GaInTeS2 (space group Cmc2_1)
functional: rVV10
heat of formation: -0.57 eV atom⁻¹